crystal	symmetry	system	method	remark	surface energy [J/m2]
potassium scandium fluoride (K₅Sc₃F₁₄)	P4/mnc, No. 128	(100) surface	DFT-r2SCAN	perhaps lowered by a distortion	0.49
Zr₅Rh intermetallic	Cmcm, No. 63	(100) surface	DFT-r2SCAN	-	1.74
cesium rubidium yttrium bromide (Cs₂RbYBr₆)	Fm3̄m, No. 225	(110) surface	r2SCAN+rVV10	-	0.16
MgNdAsO	P4/nmm, No. 129	(102) surface	r2SCAN+rVV10	-	0.89
rubidium sodium scandium fluoride (Rb₂NaScF₆)	Fm3̄m, No. 225	(111) surface	DFT-r2SCAN	-	0.50
strontium ruthenium oxide (SrRuO₄)	I4₁/a, No. 88	(001) surface	DFT-r2SCAN	-	0.44
Tm2Ni3In5	Cmc21	(041) surface, no spin	DFT-r2SCAN	-	1.20
RaBrCl	Pnma	(100) surface	r2SCAN+rVV10	-	0.38
DyV₂Ga₄ intermetallic	I4/mmm, No. 139	(312) surface	DFT-r2SCAN	-	1.48
ScPd₁₅Pb₄ intermetallic	P4/mmm, No. 123	(115) surface	DFT-r2SCAN	-	1.21
Mg3Se2S	Cc	(33-1) surface	DFT-r2SCAN	-	0.58
SiSe (silicon monoselenide)	Pnma, No. 62	(101) surface	DFT-r2SCAN	-	0.01
AsF₅ (arsenic pentafluoride)	P6₃/mmc, No. 194	(101̄0) surface	r2SCAN+rVV10	-	0.10
spinel zinc rhodium oxide	-	(100) surface	r2SCAN+rVV10	may be polar	2.17
copper germanide (Cu₇Ge)	Fm3̄m, No. 225	(331) surface	DFT-r2SCAN	-	1.52
BaGd2NiO5	Immm	(013) surface	r2SCAN+U	-	1.02